Computed values

interstitial C at the asymmetric 70° grain boundary (10 -6 -4 1)/(8 -6 -2 -9) in hcp Ru, site ranked 29 of 94 from the most stable by a learned potential, 0.99 solute atoms per nm²
functional: RPBE
remark: not checked against measurements
binding energy relative to the solute's most stable bulk Ru site, negative when bound: -0.82 eV